Q: What does PBE0-D3(BJ)//ωB97X-D3(BJ) give for the gas-phase ion-pair formation e⁻ + Sn(tBu)(NMe2) → Sn(tBu)⁻ + NMe2⁺ (rearranged) + e⁻ (remark: not checked against measurements)?
A: The thermochemical threshold energy at 0 K is 7.31 eV.

Task: estimate the CCSD(T)//ωB97X-D3(BJ) result for the gas-phase dissociative ionization e⁻ + AlCl2(Me-amd) → AlCl(Me-amd)⁺ + Cl + 2 e⁻ (Me-amd: N,N'-dimethylacetamidinato) (remark: not checked against measurements).
Answer: thermochemical threshold energy at 0 K 10.90 eV

Task: estimate the B2GP-PLYP-D3(BJ)//ωB97X-D3(BJ) result for the EI channel yielding rearranged C5HF6O2⁺ and neutral Pt(OH) from gas-phase Pt(OH)(C5HF6O2), with 2 electrons outgoing (hfac: hexafluoroacetylacetonato) (remark: not checked against measurements).
Answer: thermochemical threshold energy at 0 K 13.71 eV

Q: What does ωB97M-V//ωB97X-D3(BJ) give for the gas-phase dissociative ionization e⁻ + Cu(OH)(iPr-amd) → Cu(OH) + iPr-amd⁺ (rearranged) + 2 e⁻ (iPr-amd: N,N'-diisopropylacetamidinato) (remark: not checked against measurements)?
A: The thermochemical threshold energy at 0 K is 8.27 eV.

Q: What does r2SCAN-D4//ωB97X-D3(BJ) give for the gas-phase dissociative ionization e⁻ + TeH(NEt2) → Te(NEt2) + H⁺ + 2 e⁻ (remark: not checked against measurements)?
A: The thermochemical threshold energy at 0 K is 15.99 eV.

Task: estimate the r2SCAN-D4//ωB97X-D3(BJ) result for the gas-phase dissociative electron attachment e⁻ + ZrH(iPr)3 → Zr(iPr)3 + H⁻ (remark: not checked against measurements).
Answer: thermochemical threshold energy at 0 K 2.49 eV

Task: estimate the CCSD(T)//ωB97X-D3(BJ) result for the gas-phase ion-pair formation e⁻ + MnCl(CO)3 → MnCl(CO)2⁻ + CO⁺ + e⁻ (remark: not checked against measurements; some of this molecule's thresholds have a large triples correction; a ground state's spin is unsure).
Answer: thermochemical threshold energy at 0 K 13.53 eV

Task: estimate the B2GP-PLYP-D3(BJ)//ωB97X-D3(BJ) result for the gas-phase dissociative ionization e⁻ + CoCp(CO)(NCMe) → Co(CO)(NCMe)⁺ + Cp + 2 e⁻ (NCMe: acetonitrile) (remark: not checked against measurements; a ground state's spin is unsure).
Answer: thermochemical threshold energy at 0 K 9.19 eV

Q: What does CCSD(T)//ωB97X-D3(BJ) give for the gas-phase dissociative ionization e⁻ + Ni(CO)(PMe3) → Ni(CO) + PMe3⁺ + 2 e⁻ (remark: not checked against measurements; some of this molecule's thresholds have a large triples correction)?
A: The thermochemical threshold energy at 0 K is 9.89 eV.

Task: estimate the r2SCAN-D4//ωB97X-D3(BJ) result for the gas-phase dissociative ionization e⁻ + CrO2(OiPr)2 → CrO2(OiPr) + OiPr⁺ (rearranged) + 2 e⁻ (remark: not checked against measurements; the double hybrid and the other functionals disagree).
Answer: thermochemical threshold energy at 0 K 9.15 eV

Task: estimate the PBE0-D3(BJ)//ωB97X-D3(BJ) result for the gas-phase ion-pair formation e⁻ + ScCl2(NMe2) → ScCl(NMe2)⁺ + Cl⁻ + e⁻ (remark: not checked against measurements).
Answer: thermochemical threshold energy at 0 K 7.80 eV

Task: estimate the CCSD(T)//ωB97X-D3(BJ) result for the gas-phase ion-pair formation e⁻ + ZnMe(iBu) → ZnMe⁻ + iBu⁺ (rearranged) + e⁻ (remark: not checked against measurements).
Answer: thermochemical threshold energy at 0 K 8.88 eV

Q: What does r2SCAN-D4//ωB97X-D3(BJ) give for the gas-phase ion-pair formation e⁻ + Si(NH2)(NMe2) → Si(NH2)⁻ + NMe2⁺ (rearranged) + e⁻ (remark: not checked against measurements; a ground state's spin is unsure)?
A: The thermochemical threshold energy at 0 K is 9.30 eV.

Task: estimate the r2SCAN-D4//ωB97X-D3(BJ) result for the gas-phase dissociative ionization e⁻ + Cr(CO)4(PMe3) → Cr(CO)4⁺ + PMe3 + 2 e⁻ (remark: not checked against measurements; a ground state's spin is unsure).
Answer: thermochemical threshold energy at 0 K 9.73 eV

Q: What does ωB97M-V//ωB97X-D3(BJ) give for the gas-phase ion-pair formation e⁻ + Sb(NEtMe)2(OH) → Sb(NEtMe)(OH)⁻ + NEtMe⁺ (rearranged) + e⁻ (remark: not checked against measurements)?
A: The thermochemical threshold energy at 0 K is 6.46 eV.

Task: estimate the PBE0-D3(BJ)//ωB97X-D3(BJ) result for the gas-phase DEA channel Cr(CO)4(OH2) + e⁻ → Cr(CO)4⁻ + H2O (remark: not checked against measurements).
Answer: thermochemical threshold energy at 0 K -0.79 eV

Task: estimate the r2SCAN-D4//ωB97X-D3(BJ) result for the gas-phase dissociative electron attachment e⁻ + CoH(cod) → Co(cod) + H⁻ (cod: 1,5-cyclooctadiene) (remark: not checked against measurements; a ground state's spin is unsure).
Answer: thermochemical threshold energy at 0 K 1.82 eV

Q: What does ωB97M-V//ωB97X-D3(BJ) give for the gas-phase dissociative electron attachment e⁻ + NbF4(NEtMe) → NbF3(NEtMe) + F⁻ (remark: not checked against measurements)?
A: The thermochemical threshold energy at 0 K is 1.87 eV.

Task: estimate the B2GP-PLYP-D3(BJ)//ωB97X-D3(BJ) result for the H-loss channel forming Se(NiPr2)⁻ in DEA to gaseous SeH(NiPr2) (remark: not checked against measurements).
Answer: thermochemical threshold energy at 0 K 1.25 eV

Q: What does B2GP-PLYP-D3(BJ)//ωB97X-D3(BJ) give for the gas-phase dissociative ionization e⁻ + La(OH)(OiPr)2 → La(OH)(OiPr) + OiPr⁺ (rearranged) + 2 e⁻ (remark: not checked against measurements)?
A: The thermochemical threshold energy at 0 K is 10.33 eV.

Task: estimate the r2SCAN-D4//ωB97X-D3(BJ) result for the gas-phase dissociative ionization e⁻ + BCl2(hfac) → BCl2⁺ + hfac + 2 e⁻ (hfac: hexafluoroacetylacetonato) (remark: not checked against measurements).
Answer: thermochemical threshold energy at 0 K 12.74 eV

Task: estimate the ωB97M-V//ωB97X-D3(BJ) result for the gas-phase reaction NbCl5(pyridine) + e⁻ → NbCl4(pyridine)⁺ + Cl⁻ + e⁻ (py: pyridine) (remark: not checked against measurements).
Answer: thermochemical threshold energy at 0 K 6.45 eV

Q: What does B2GP-PLYP-D3(BJ)//ωB97X-D3(BJ) give for the gas-phase dissociative electron attachment e⁻ + Co(EtCp)(OH) → Co(OH)⁻ + EtCp (remark: not checked against measurements)?
A: The thermochemical threshold energy at 0 K is 2.40 eV.

Q: What does ωB97M-V//ωB97X-D3(BJ) give for the gas-phase ion-pair formation e⁻ + LaCp2(SiH3) → LaCp(SiH3)⁺ (rearranged) + Cp⁻ + e⁻ (remark: not checked against measurements)?
A: The thermochemical threshold energy at 0 K is 7.53 eV.